First-principles data

We ran r2SCAN+rVV10 on the reaction Al-O + H2 → Al-H + H-O of one molecule with one Al-O bond in a-Al2O3 (with the unreacted molecule adjacent to a single typical 1.83 Å bond, target Al 5-fold coordinated by O, leaving O 3-fold by Al at 98° and 107° to the bond) (remark: a learned potential made the glass) and found that its distance of the departing oxygen atom from the attacked aluminum atom is 1.86 Å, its internuclear distance r between the target aluminum and the molecule's hydrogen atom that attacks it is 2.44 Å, its attacking hydrogen–transferred hydrogen separation is 0.75 Å and its interatomic distance between the departing O and the migrating H is 1.88 Å.